Simulation summary

1. amorphous SiO2 with 4.1 OH/nm², tetraisopropoxohafnium adsorbed on a full inhibitor layer of (dimethylamino)trimethylsilane (bound by SiMe3(NMe2) + H* → SiC3H9* + C2H7N; 2.8 per nm²), 1.45 nm² cell, gas at 10 Pa: transition-state theory on ωB97M-V//r2SCAN+rVV10 (remark: not checked against measurements; one patch of a glass that a learned potential made; the slab has a lower form; with estimated vibrations) lg θ_eq for molecular adsorption at 250 °C, with no reactions considered -7.9
2. c-silicon, complex formed by an interstitial H atom and a substitutional C atom, charge 0, spin 1/2, about C3v symmetry, nucleus: H with 1 C at 1.12 Å, part of the defect, 2.14 Å from the atom with the most spin: HSE06 ¹H isotropic hyperfine coupling constant -27.5 MHz, electron–nuclear dipolar coupling A_dip of ¹H (A∥ = A_iso + 2A_dip) 17.5 MHz, N↑ − N↓ in the atom's Voronoi cell 0.129 electrons, s-projected spin magnetization within the atom's PAW sphere -0.006 electrons, PAW-sphere p spin population of the atom 0.009 electrons
3. α-AlF3(01-12) at its sixfold site, ligand transfer F* + Al(CH3)3 → CH3* + AlF(CH3)2, which hands CH3 to a top Al atom (originally bonded to 6 F), 1.92 nm² cell: transition-state theory on RPBE//r2SCAN+rVV10 (remark: r2SCAN+rVV10 missed its lab check on barriers; a higher saddle may lie on the way; a lower path may exist; much of the barrier may be the way back from a partly reacted state; the products lie above the transition state; the saddle may be that of another motion) log10 of the rate per empty site in s⁻¹ for gas-phase reactant at 1 Torr crossing the barrier at 250 °C -8.9, log10 of the rate per empty site in s⁻¹ for gas-phase reactant at 1 Torr crossing the barrier at 350 °C -7.6, log10 of the surface reaction rate constant in s⁻¹ at 150 °C, from the adsorbed state -2.3, log10 of the surface reaction rate constant in s⁻¹ at 250 °C, from the adsorbed state 0.8, log10 of the surface reaction rate constant in s⁻¹ at 350 °C, from the adsorbed state 2.9
4. Hf0.5Zr0.5O2 in the tetragonal P42/nmc structure with Y replacing 6.25% of the cations, charge-balanced by vacancies on 1.56% of the O sites, clamped to the polar phase's (111) plane at -1% biaxial strain, in its own lowest orientation, one quasi-random Hf15Zr15Y2O63 cell: r²SCAN (remark: not checked against measurements) shortest pseudocubic lattice parameter 5.102 Å, second-longest pseudocubic lattice parameter 5.105 Å, length of the longest pseudocubic cell edge 5.187 Å
5. a free-standing (110) film of 12 cation layers cut from rock salt (Fm-3m) ZnO, bare: one-shot HSE06 on r2SCAN+rVV10 orbitals and geometries (remark: not checked against measurements; the k-mesh can miss a band edge) ionisation energy I (mean of top and bottom faces) 6.29 eV, mean electron affinity of the two faces 4.45 eV, computed electronic band gap (counting any surface states) 1.8 eV
6. amorphous InGaZnO4, Ga atom (bonded to 4 O; 3.61 Å from the defect) at interstitial H (charge -1; as H on metal; nearest metals Zn at 1.6 Å, Zn at 1.7 Å, Zn at 3.0 Å, Ga at 3.1 Å and Zn at 3.2 Å): HSE06 on r2SCAN geometries (remark: such values missed their lab check; a learned potential made the glass; usually not the lowest form at this charge) nuclear quadrupole coupling constant C_Q of ⁷¹Ga -15.9 MHz
7. clean (0001) facet of Ru, reaction SiH2(NEt2)2 → C8H21N2Si* + H* (by C-H scission; SiH2(NEt2)2 = bis(diethylamino)silane) at a full inhibitor layer of (dimethylamino)trimethylsilane (bound by SiMe3(NMe2) → SiC5H14N* + ½ H2; 1.9 per nm²), 1.57 nm² cell: r2SCAN+rVV10 (remark: not checked against measurements; the inhibitors move aside, over an unknown barrier) reaction energy from the separated reactants to the adsorbed products -0.45 eV
8. Mg and Si co-doped wurtzite GaN (4.17% and 4.17% of cation sites, respectively), stress-free, one quasi-random Ga44Mg2Si2N48 cell, uniform polarization reversal through the layered hexagonal structure: r²SCAN (remark: the same calculation in r2SCAN+rVV10 missed its lab check; real films switch at far lower fields) forward-switching intrinsic E_c, from the steepest gradient of the energy–polarization path 41.0 MV/cm, intrinsic coercive field from max. dE/dP along the path, backward switching 41.9 MV/cm
9. hexagonal niobium disilicide (NbSi2) (P6222), oxygen displaced off-center from the silicon lattice site: r²SCAN Ω_rel (supercell size: 243 sites) 2.8 Å³, shortest defect–Si distance 1.71 Å, off-center displacement of the O defect atom 1.32 Å, Bader charge of the O defect atom -1.50 e
10. amorphous Si2N2O, reaction Si-N + H2O → Si-OH + H-N of one molecule with one Si-N bond, at one 1.88 Å bond picked for a low transition state, with the attacked Si bonded to 4 N, and the leaving N to 3 Si at angles of 89° and 156° to the bond, in the product: r2SCAN+rVV10 (remark: a learned potential made the glass) distance between the attacked Si and the leaving N 3.01 Å, d(Si–O) between the attacked atom and the O from the molecule 1.64 Å, separation of the migrating hydrogen from the molecule-derived oxygen 1.79 Å, d(N_leaving–H_transferred) 1.02 Å
11. the gas-phase reaction SiMe3(NEt2) + H2O → SiMe3(OH) + HNEt2: ωB97M(2)//PBE0-D3(BJ) (remark: not checked against measurements) ΔH(298 K) of reaction -48.7 kJ/mol
12. Ni3Si (Pm-3m): PBEsol (remark: not checked against measurements) ρ₀ × λ, isotropic constant electron mean free path 26.3 ×10⁻¹⁶ Ω m²
13. Ti at the Σ7 (321)[-111] symmetric tilt grain boundary in fcc Cu, substituting for Cu 3.4 Å from the boundary plane, one solute atom per 0.96 nm²: r²SCAN (remark: this method missed its lab check) segregation energy ΔE_seg from a bulk Cu substitutional site (negative if bound) -0.21 eV
14. the gas-phase oxidative addition Pt(CH3)2(CO)2 + NH3 → PtH(CH3)2(NH2)(CO)2: transition-state theory with Eckart tunneling on r2SCAN-D4//ωB97X-D3(BJ) (remark: the same calculation in ωB97M-V missed its lab check on rates; may be far slower at low pressure) log10 of the bimolecular rate constant in cm³/(molecule·s) at 100 °C (high-pressure limit) -48.5, log10 of the bimolecular rate constant in cm³/(molecule·s) at 200 °C (high-pressure limit) -41.2, log10 of the bimolecular rate constant in cm³/(molecule·s) at 300 °C (high-pressure limit) -36.3, log10 of the bimolecular rate constant in cm³/(molecule·s) at 400 °C (high-pressure limit) -32.8
15. Si(001)-(2×1):H with one Sb atom in the nearest like top-layer position not directly bonded to the reaction site, which is itself not part of the H coverage, reaction SiHCl3(g) → SiHCl2* + Cl* (dissociative adsorption) at the two atoms of one dimer (bare Si and bare Si), no H on Sb, 2.36 nm² cell: transition-state theory on r2SCAN+rVV10 (remark: this method missed its lab check on barriers) base-10 logarithm of the per-site rate (s⁻¹, per free site) of barrier crossing from the gas at 1 Torr and 400 °C 2.1, base-10 logarithm of the per-site rate (s⁻¹, per free site) of barrier crossing from the gas at 1 Torr and 600 °C 2.0, base-10 logarithm of the per-site rate (s⁻¹, per free site) of barrier crossing from the gas at 1 Torr and 800 °C 1.9, base-10 logarithm of the per-site rate (s⁻¹, per free site) of barrier crossing from the gas at 1 Torr and 1000 °C 1.9, log10 of the surface reaction rate constant in s⁻¹, starting from the adsorbed state, at 400 °C 10.5, log10 of the surface reaction rate constant in s⁻¹, starting from the adsorbed state, at 600 °C 10.8
16. the aqueous cleavage of the Si-Si bond of SiH2(SiH3)-SiH3 (a cluster model of silicon) by HCl, 3 further explicit waters, etchant at 1 mol/L, its parts already together, direct path with no adduct: PBE0-D3(BJ)/SMD//B3LYP-D4 (remark: this method missed its lab check; the change with temperature is unreliable) log10 of the reaction rate per bond in 1/s from the Eyring equation at 80 °C with the preassociated etchant complex at 1 M -7.5
17. the aqueous equilibrium [HfF3(OH)(H2O)2] ⇌ [HfF3(OH)2(H2O)]⁻ + H⁺: PBE0-D3(BJ)/SMD//B3LYP-D4 with 12 explicit outer waters (remark: the same calculation in ωB97M-V/SMD missed its lab check; the method's mean absolute error on like measurements is 2.2 log units) pK_a at 25 °C 6.3
18. monoclinic hafnium oxide (P21/c), S-for-O substitution, on the O site with 3 Hf neighbours at a mean 2.08 Å, net spin 0 μB at charge +8 and 1 μB at charge +7: HSE06 (remark: it has rearranged away from the named sites; the same atoms are lower as another defect; one charge is never the lowest (negative U); an unsure charge correction) (+8/+7) transition level above the valence band 1.34 eV, (+8/+7) transition level below the conduction band 4.38 eV
19. atomic N adsorbed on AlN(0001), with NH2 on three in four of the top Al atoms and NH3 on the rest, coverage 1.00 per nm², reacted: N2H2 (with NH2 from the surface, on Al): RPBE-D3//r2SCAN+rVV10 (remark: not checked against measurements; the slab has an unscreened polarization field; other products may be lower) reaction energy for chemisorption from the gas, with reaction at the surface (negative = exothermic) -2.61 eV
20. reaction Ru(cyclo[CCHCHCHCHCH])(chd)* → Ru(chd)* + cyclo[CCHCHCHCHCH]* on Al-terminated RuAl(100), chd: 1,3-cyclohexadiene: rev-vdW-DF2 (remark: the saddle has no imaginary mode on a rigid slab) Ru–C distance in the transition state, breaking bond 3.34 Å, net Bader charge of the adsorbate at the transition state -3.02 e, ΔZPE‡ (forward) -0.09 eV
21. wurtzite Al0.75Sc0.25N with Si on 6.25% of the cation sites and compensating vacancies on 2.08% of the cation sites, stress-free, one quasi-random Al32Sc12Si3N48 cell, lowest unconstrained path found for polarization reversal in 48 formula units: r2SCAN+rVV10 (remark: not checked against measurements) ferroelectric switching barrier 67.9 meV per formula unit
22. reaction SiH3N(CH3)2* → N(CH3)2* + SiH3* on Si-terminated IrSi(011) (axes b < a < c) precovered with 3.8 PF3 per nm², 1.57 nm² cell: r2SCAN+rVV10//rev-vdW-DF2 (remark: the same calculation in rev-vdW-DF2 missed its lab check on clean surfaces' barriers; only an estimate, as no saddle converged) intrinsic activation energy of the surface step, from the adsorbed reactant 1.66 eV, TS energy vs. gas-phase reactant 0.74 eV
23. gas-phase dissociative ionization e⁻ + FeCpH(CO)2 → FeCp(CO)2⁺ + H + 2 e⁻: PBE0-D3(BJ)//ωB97X-D3(BJ) (remark: not checked against measurements) 0 K thermochemical threshold energy 9.47 eV
24. BN (F-43m), Zn on B's site, charge -1, atom: B with 4 N at 1.50 to 1.59 Å, 2.6 Å from the defect: r²SCAN ground-state Bader charge of B 2.23 e, Bader charge difference Δq of B (defective minus pristine crystal) 0.00 e
25. interstitial C near the interface of SiO2 on 4H-SiC(1-100), 1.1 Å into the amorphous SiO2 from interface 1, bonded to 1 C + 1 O at charge +2, bonded to 1 O + 2 Si at charge -2: HSE06 (remark: one site in one model; the defect moves or rebonds away from this site) net spin moment of the cell at charge +2 0.00 μ_B, minimum bond length at the C atom (C–O bond), charge state +2 1.147 Å, IAO charge on the carbon atom (q = +2) 0.48 e
26. AlMe2Cl adsorbed on hydroxylated rutile SnO2(110), with 4.7 terminal OH and 4.7 bridging OH per nm², coverage 0.78 per nm², intact: rev-vdW-DF2//r2SCAN+rVV10 (remark: not checked against measurements; depends on the slab's thickness; at best metastable, as a reacted form is lower in r2SCAN+rVV10; a bond of the surface opens) binding energy relative to ½ (Me2AlCl)2 in the gas phase (negative = more stable than the free molecule) -0.95 eV
27. zincblende indium arsenide (F-43m), P-for-As substitution, neutral, 1e20 defects/cm³: PBEsol (partly with r2SCAN force constants) + T-matrix and Boltzmann transport (remark: the same calculation in r2SCAN missed its lab check; the host's gap nearly or wholly closes in this functional) mode-averaged phonon-defect scattering rate at ν = 0.5 THz 0.013 ns⁻¹, mode-averaged phonon-defect scattering rate at ν = 1 THz 0.41 ns⁻¹, mode-averaged phonon-defect scattering rate at ν = 1.5 THz 12 ns⁻¹, mode-averaged phonon-defect scattering rate at ν = 2 THz 18 ns⁻¹
28. amorphous In-Ga-Zn oxide (In:Ga:Zn = 4:1:1), O atom (bonded to 2 In, 1 Ga and 1 Zn at 1.91 to 2.15 Å), defect-free, quenched sample 2: LAK on r2SCAN geometries (remark: such values missed their lab check; a learned potential made the glass) ¹⁷O QCC (C_Q) 2.91 MHz
29. rock-salt Ga0.75Sc0.25N doped with 8.33 at.% In (cation basis), stress-free, one quasi-random Ga32Sc12In4N48 cell: LDA (remark: the same calculation in r2SCAN+rVV10 missed its lab check) energy referenced to the wurtzite polymorph 429.7 meV per formula unit
30. shorted BaTiO3-based FeCAP (P4mm phase, (001) orientation) with V(001) electrodes, 17 cation planes thick, ending in TiO2, bcc V strained to fit the film, abrupt single-domain model, planes counted from the interface that the polarization points away from: r2SCAN+rVV10 (remark: not checked against measurements; the electrode is strained by up to 5.9%) DOS(E_F) of cation plane 13 0.16 per eV per cation, DOS(E_F) of cation plane 14 0.0028 per eV per cation, DOS(E_F) of cation plane 15 0.22 per eV per cation, DOS(E_F) of cation plane 16 0.0077 per eV per cation, DOS(E_F) of cation plane 17 0.83 per eV per cation
31. monoclinic zirconia (P21/c), Mo-for-Zr substitution, net spin 1 μB at charge +1 and 2 μB at charge 0: HISS (remark: such barriers missed their lab check, and real ones can be far lower) classical electron capture barrier at charge +1 from the configuration coordinate diagram 0.87 eV, electron capture barrier from Marcus theory (initial charge state +1) 0.97 eV
32. 4H-silicon carbide (P63mc), Y-for-Si substitution, 4H polytype, charge 0, spin 1/2, on the quasi-cubic site of Si, about Cs symmetry, nucleus: Si with 4 C at 1.86 to 1.91 Å, 1.88 Å from the atom with the most spin, mean of 3 alike: HSE06 (remark: the isotropic part lacks core polarization) ²⁹Si A-tensor principal component of least magnitude 24.8 MHz, intermediate-magnitude principal value of the ²⁹Si hyperfine tensor 25.3 MHz, ²⁹Si principal hyperfine coupling constant of largest magnitude 26.5 MHz